First-principles data

Q: What does LAK give for Na2CdPb (F-43m) (r2SCAN structure)?
A: The ballistic conductance per unit area across the (001) plane is 0.118 ×10¹⁵ S/m², the ballistic conductance per unit area across the (110) plane is 0.113 ×10¹⁵ S/m² and the ballistic conductance per unit area across the (111) plane is 0.111 ×10¹⁵ S/m².

Q: What does PBEsol ΔSCF on r²SCAN geometries give for an As monovacancy paired with a H interstitial defect in zincblende GaAs (F-43m, no. 216) (charge 0, atom: Ga with 3 As at 2.49 to 2.69 Å and 1 Ga at 2.79 Å, 2.0 Å from the defect) (remark: such values missed their lab check, which had only other elements; one k-point can split like atoms by about 0.3 eV)?
A: The Ga 2p BE shift vs. pristine crystal is -0.21 eV.

Q: What does ωB97M-V//ωB97X-D3(BJ) give for the gas-phase ion-pair formation e⁻ + Sn(SiH3) → Sn⁺ + SiH3⁻ + e⁻ (remark: not checked against measurements)?
A: The thermochemical threshold at 0 K is 7.77 eV.

Task: estimate the r²SCAN result for N on O's site next to Sn on Zn's site in wurtzite ZnO (P63mc) (charge +1).
Answer: ⟨q_Bader⟩ over 3 Zn atoms at 2.5 Å from the defect centre 1.23 e, net Bader charge of one oxygen atom located 2.5 Å from the centre of the defect -1.27 e, ⟨q_Bader⟩ over 2 O atoms at 2.6 Å from the defect centre -1.27 e, net Bader charge of one oxygen atom located 3.0 Å from the centre of the defect -1.28 e, net Bader charge of one zinc atom located 3.1 Å from the centre of the defect 1.27 e and ⟨q_Bader⟩ over 3 O atoms at 3.4 Å from the defect centre -1.27 e

Task: estimate the ωB97M-V//ωB97X-D3(BJ) result for the gas-phase ion-pair formation e⁻ + CH2Cl → CHCl⁺ + H⁻ + e⁻ (remark: not checked against measurements).
Answer: thermochemical threshold at 0 K 12.67 eV

Q: What does r²SCAN ΔSCF on HSE06 geometries give for an Al atom (bonded to 3 N at 1.81 to 1.82 Å; 2.4 Å from the defect's centre; 5.9 Å into the Al0.25Ga0.75N from the interface at the Ga face (0001) of Al0.25Ga0.75N) at an N vacancy (charge +3; 6.1 Å into the Al0.25Ga0.75N from the interface at the N face (000-1) of Al0.25Ga0.75N) in a stack of Al2O3-covered Al0.25Ga0.75N(0001) (remark: atoms' shifts narrowly missed their lab check; one small model of the interface; the glass has partly ordered; the frozen core made Al's shifts 12% off in test molecules)?
A: The Al 2p CLS vs. the mean BE in the defect-free Al0.25Ga0.75N interior is 1.77 eV.

Task: estimate the PBE0-D3(BJ)/SMD//B3LYP-D4 result for the aqueous cleavage of the Si-N bond of SiF3-N(SiH3)2 (a cluster model of silicon nitride) by F⁻ (3 further explicit waters, etchant at 1 mol/L, associative path) (remark: this method missed its lab check).
Answer: free energy of the pre-reaction complex with respect to the isolated reactants at 25 °C 38.8 kJ mol⁻¹, free energy of intermediate 1 (adduct) at 25 °C with respect to the separated reactants -22.8 kJ mol⁻¹, G_rel(TS2) at 25 °C (Si–O bond making, isolated reactants = 0) 2.3 kJ mol⁻¹, G_rel of intermediate 2 (adduct, 25 °C, reference: reactants at infinite separation) -5.0 kJ mol⁻¹, free energy at 25 °C of the third activated complex (3 hydrogen transfers) with the separated reactants taken as zero 32.2 kJ mol⁻¹ and relative Gibbs energy of intermediate 3 (adduct, 25 °C, separated reactants = 0) -20.6 kJ mol⁻¹

Task: estimate the r²SCAN+rVV10 on r²SCAN geometries result for the recoil ejection of OH from the surface of hydroxylated monoclinic HfO2(-111), with 2.3 terminal OH and 2.3 bridging OH per nm² (OH recoiling as a unit along the outward normal, bound to the surface by 1 O–Hf bond, its O initially 0.57 Å below the uppermost atom, 1.31 nm² supercell at 0 K) (remark: not checked against measurements).
Answer: energy cost of removing a neutral OH group with both fragment and surface held rigid 6.04 eV

Q: What does r²SCAN+rVV10 give for one CO2 molecule in amorphous C96H54 (a-C:H, [H] = 36 at.%) (lowest-energy interstitial site of one cell, centre 2.44 Å from the nearest pristine host atom, shortest contact with the host O···H 2.48 Å, static configuration) (remark: the glass is a bond-switching model; for the intact gas, which may also react with the glass)?
A: The QTAIM charge of the molecule is -0.03 e, the length of the molecule's longest bond is 1.169 angstrom, the maximum displacement d_max of any glass atom is 0.09 angstrom and the strain energy of the glass network is 0.01 eV.

Q: What does transition-state theory on HSE06-D3(BJ)//r²SCAN+rVV10 give for the reaction N-H* + Si2Cl6 → N-Si(SiCl3)Cl2* + HCl on non-crystalline Si3N4 with 4.3 surface NH2 and 4.3 surface NH per square nanometer (1.16 nm² slab cell, gas phase at 10 Pa) (remark: r2SCAN+rVV10 missed its lab check on sticking probabilities; includes a surface proton's move; its edge-sharing tetrahedra may be unusually reactive; one patch of a glass that a learned potential made; the slab has a lower form)?
A: The Arrhenius activation energy for reaction from the adsorbed state (250 °C) is 0.66 eV and the log10 k_fwd (k_fwd in s⁻¹, adsorbed reactant) at 250 °C is 6.1.

Q: What does scalar-relativistic r²SCAN give for a pair of neutral As and I atoms in vacuum (lowest-energy electronic state found)?
A: The energy of the highest occupied orbital at an internuclear distance of 0.3 Å is -2.97 eV, the energy of the highest occupied orbital at an internuclear distance of 0.35 Å is -1.97 eV, the energy of the highest occupied orbital at an internuclear distance of 0.4 Å is -1.38 eV, the energy of the highest occupied orbital at an internuclear distance of 0.45 Å is -3.16 eV, the energy of the highest occupied orbital at an internuclear distance of 0.5 Å is -2.43 eV and the energy of the highest occupied orbital at an internuclear distance of 0.6 Å is -3.22 eV.

Q: What does RPBE-D3//r²SCAN+rVV10 give for GaEt3 adsorbed on 4H-SiC(0001), with one OH on each top Si atom (molecular adsorption, coverage 1.02 nm⁻²) (remark: not checked against measurements; an idealized termination)?
A: The ΔE_ads (negative means binding) is -0.69 eV.

Task: estimate the r²SCAN+rVV10//rev-vdW-DF2 result for decomposition of surface-bound SiHF3 to SiF3* and H* on Ru/Si-terminated CsCl-type RuSi (110) (remark: not checked against measurements; a pose with a barely broken bond is lower).
Answer: ΔE of reaction with adsorbates at infinite separation -1.05 eV

Q: What does r²SCAN with half a core hole give for an O atom (neighbours Ga at 1.85 Å (which has 4 O), In at 2.16 Å (6 O), In at 2.16 Å (5 O); 2.09 Å from the defect) at an O vacancy (charge +2; the missing O was bonded to 2 In and 1 Ga; nearest metals In at 2.1 Å, In at 2.2 Å, Ga at 2.2 Å, In at 3.2 Å and In at 3.9 Å) in amorphous In-Ga-Zn oxide (In:Ga:Zn = 4:1:1) (1 eV broadening, energy scale calibrated to ZnO's measured peak) (remark: such values missed their lab check; a learned potential made the glass)?
A: The oxygen K-edge photoabsorption onset (defined by σ reaching 0.25 Mb) is 531.81 eV, the E_centroid (O K-edge XAS, 528–548 eV) is 538.32 eV, the E_peak (O K-edge XAS, peak 1 of 4) is 533.8 eV, the O K-edge XAS peak position (peak 2 of 4) is 536.1 eV, the position of the 3rd of 4 oxygen K-edge X-ray absorption peaks is 537.9 eV and the O K-edge NEXAFS peak position (4th of 4) is 540.1 eV.

Task: estimate the rev-vdW-DF2//r²SCAN+rVV10 result for the reaction Ga(hfac)2* + F* → GaF(hfac)2(g) at the added Ga atom (originally bonded to 6 F) on GaF3(01-12) with an extra GaF3 formula unit (surface area of 2.01 nm² per cell) (remark: not checked against measurements).
Answer: E_des(etch product) 2.38 eV

Task: estimate the a collision-limit estimate on CCSD(T)//PBE0-D3(BJ) result for the gas-phase reaction Si(CF3)Cl3 → SiCl3 + CF3 (remark: not checked against measurements).
Answer: upper-limit estimate of log10(k∞ / s⁻¹) at T = 200 °C -19.3, upper-limit estimate of log10(k∞ / s⁻¹) at T = 300 °C -12.5 and upper-limit estimate of log10(k∞ / s⁻¹) at T = 400 °C -7.8

Task: estimate the LAK on r²SCAN geometries result for an O atom (bonded to 1 In, 1 Ga and 2 Zn; 2.70 Å from the defect) at interstitial H (charge +1; as a hydroxyl; nearest metals Zn at 2.3 Å, Ga at 2.4 Å, Zn at 2.9 Å, Zn at 3.0 Å and In at 3.0 Å) in amorphous indium gallium zinc oxide with an atomic ratio of In:Ga:Zn = 2:1:1 (remark: such values missed their lab check; a learned potential made the glass; the structure isn't a minimum in HSE06).
Answer: nuclear quadrupole coupling constant C_Q of ¹⁷O 0.91 MHz

Q: What does transition-state theory on r²SCAN+rVV10 give for the reaction [C4H9S]* + CoCp(CO)2 → C5H5* + [C4H9S]Co(CO)2 (CoCp(CO)2 = dicarbonyl(cyclopentadienyl)cobalt) at a full inhibitor layer of butanethiol (bound by BuSH → C4H9S* + ½ H2; 5.7 per nm²) on bare Ru(0001) (1.57 nm² cell, gas at 10 Pa) (remark: not checked against measurements; a higher saddle may lie on the way; an inhibitor lifts off the surface, over an unknown barrier; from a constrained structure, not a true saddle; includes a rearrangement of the surface; other bonds change too; the products lie above the transition state; the top may be a constrained point on the way into the layer; with estimated vibrations)?
A: The log10 of net reaction events per site per second at 150 °C, disregarding competing reactions is -25.7, the log10 of net reaction events per site per second at 250 °C, disregarding competing reactions is -21.1 and the log10 of net reaction events per site per second at 350 °C, disregarding competing reactions is -17.9.

Q: What does CCSD(T)//PBE0-D3(BJ) give for the gas-phase reaction AgCl(CO) → AgCl + CO (remark: not checked against measurements)?
A: The enthalpy of bond dissociation at 298 K is 107.5 kJ mol⁻¹.

Q: What does r²SCAN give for an O atom (bonded to 2 In, 1 Ga and 1 Zn; 3.37 Å from the defect) at interstitial H (charge +1; as a hydroxyl; nearest metals In at 2.3 Å, In at 2.5 Å, In at 2.6 Å, Ga at 2.6 Å and In at 3.2 Å) in amorphous indium gallium zinc oxide with an atomic ratio of In:Ga:Zn = 5:1:3 (remark: such values missed their lab check; a learned potential made the glass)?
A: The nuclear quadrupole coupling constant C_Q of ¹⁷O is 4.06 MHz and the quadrupolar asymmetry is 0.43.

Q: What does B3LYP-D4/C-PCM with 12 explicit outer waters give for aqueous-phase [Fe(CN)3(H2O)3]− (octahedral, quintet, ligand bound by 3 C; ligand, in any protonation state: cyanide) (remark: a species may have a lower form)?
A: The mean length of the bonds between Fe and ligand C is 2.185 angstrom, the average Fe–OH₂ bond length is 2.247 angstrom, the hydrogen-bond number NHB (donor: solute, acceptor: outer waters) is 6 and the number of H-bonds accepted by the solute from the outer waters is 5.

Task: estimate the LDA on r²SCAN+rVV10 geometries result for V_O at the 180° domain wall parallel to (100) in the polar orthorhombic Pca2₁ phase of ZrO2 (defect of charge +2 at the 3-coordinated O site (0.25, 0.75, 0.25) in paraelectric parent coordinates, one per 51 Å² of wall, tetragonal pattern unreversed, polar layers unshifted) (remark: not checked against measurements; the defect changes its form as the wall passes; a layer can be half reversed, so the wall's places are only nominal; the wall slides freely from some places; the fixed cell favours places midway through a step; uncorrected for its images' field, which can attract the wall).
Answer: energy of attraction between the defect and the domain wall (negative if they repel) 0.566 eV

Task: estimate the ωB97M-V//ωB97X-D3(BJ) result for the gas-phase reaction SiFClBrI⁻ → SiFClBr⁻ + I (remark: not checked against measurements).
Answer: dissociation energy at 0 K 1.37 eV

Q: What does r²SCAN + Boltzmann transport with a constant mean free path give for Li2PtSb (F-43m, no. 216) (r2SCAN-relaxed structure) (remark: not checked against measurements)?
A: The three-axis-averaged transverse orbital Δρ/ρ(0) at Bℓ = 100 T nm (ℓ the mean free path) is 0.55 %, the three-axis-averaged transverse orbital Δρ/ρ(0) at Bℓ = 1000 T nm (ℓ the mean free path) is 18 %, the three-axis-averaged longitudinal orbital magnetoresistance at Bλ = 100 T·nm is 0.57 % and the three-axis-averaged longitudinal orbital magnetoresistance at Bλ = 1000 T·nm is 16 %.

Task: estimate the r²SCAN result for an O atom (bonded to 2 In and 2 Zn; 3.01 Å from the defect) at an O vacancy holding two H (charge 0; as two H on metals; the missing O was bonded to 1 In, 1 Ga and 1 Zn; nearest metals Ga at 1.7 Å, Zn at 1.8 Å, In at 2.7 Å, Zn at 2.8 Å and In at 3.5 Å) in low-density a-InGaZnO4 model with ρ = 5.24 g·cm⁻³ (remark: not checked against measurements; a learned potential made the glass; with the core hole its sign may differ).
Answer: initial-state O 1s binding energy relative to the average for oxygen in the defect-free film -0.17 eV and initial-state contribution to the O 1s binding energy shift, referenced to the same atom with no defect present -0.05 eV

Task: estimate the r²SCAN + T-matrix and Boltzmann transport result for a Pd atom occupying a Si lattice site in zincblende Ge0.5Si0.5 (modeled as ordered, uncharged defects at 1E20/cm³) (remark: this method missed its lab check; may not be converged in the phonon mesh; rough, as its electronic state depends on the k-points; the real, disordered material conducts heat much less well; rough, as an atom is too loosely held to be harmonic).
Answer: κ_lat at room temperature with the defects modeled as pure mass disorder 63.9 W/m-K and κL (300 K, defect IFC perturbation only) 20.1 W/m-K

Task: estimate the ωB97M-V//ωB97X-D3(BJ) result for gaseous VOBr3 (name: tribromooxovanadium).
Answer: positive-ion energy change on relaxing from the neutral's geometry -0.22 eV and ΔE for anion relaxation from the neutral equilibrium structure -0.50 eV

Task: estimate the r²SCAN result for an interstitially incorporated N2 molecule in amorphous indium-gallium oxide (In:Ga molar ratio of 1:5) (charge state 0, molecular N2, neither N atom bonded to a metal) (remark: a learned potential made the glass).
Answer: internuclear separation of the bonded N–N pair 1.093 angstrom, highest harmonic LVM wavenumber of the defect in a rigid host 2396 cm^-1 and mean Bader charge on those nitrogen atoms -0.04 e

Task: estimate the r²SCAN+rVV10 result for the band of the Si-Si stretch of SiH2 bonded to C and Si (mixed with the motion of the slab's own bonds; one mode per cell) at the reacting site after the step SiH3CH3(g) → SiH2CH3* + H* (at the two atoms of one dimer (bare Si and bare Si)) on clean Si(001)-(2×1) surface (in-plane cell area of 2.4 nm²) (remark: the product may have lower forms).
Answer: harmonic frequency 464 cm^-1

Q: What does CCSD(T)//ωB97X-D3(BJ) give for the gas-phase ligand exchange SnCl4 + SiH2I2 → SnCl3I + SiH2ClI (remark: not checked against measurements)?
A: The 298 K reaction enthalpy is -35.9 kJ mol⁻¹.

Q: What does harmonic transition-state theory on RPBE//rev-vdW-DF2 give for dissociation of adsorbed SiCl3N(CH3)2 into adsorbed SiCl2N(CH3)2 and an adsorbed Cl atom on Si-terminated PtSi(011) (axes b < a < c)?
A: The log10(k_rev/s⁻¹) at 300 °C, per site at unit coverages is -6.9 and the log10 of the reactive sticking coefficient at 300 °C is -16.6.

Task: estimate the HSE06 ΔSCF on r²SCAN+rVV10 geometries result for an N atom (bonded to 3 C, and to Si of the surface) of intact adsorbed NEt3 on surface of dried amorphous SiO2, with exposed Si atoms under strain and 1.4 free OH per square nanometre (adsorbed at a surface density of 0.69 × 10¹⁴ per cm²) (remark: its lab check passed, but had no case like this; one small patch, and a learned potential made the glass; the surface is metastable, as it has a lower form).
Answer: N 1s binding energy (referenced to the vacuum level of the adsorbate-free surface, calibrated to one measured line) 406.74 eV